1. rock salt Al0.75Sc0.25N with Ca on 6.25% of the cation sites and compensating vacancies on 2.08% of the N sites, stress-free, one quasi-random Al33Sc12Ca3N47 cell: LDA (remark: the same calculation in r2SCAN+rVV10 missed its lab check) relative energy with respect to the wurtzite phase 48.6 meV per formula unit
2. rock salt AlN with Lu on 4.17% of the cation sites, stress-free, one quasi-random Al46Lu2N48 cell: LDA (remark: the same calculation in r2SCAN+rVV10 missed its lab check) relative energy with respect to the wurtzite phase 204.6 meV per formula unit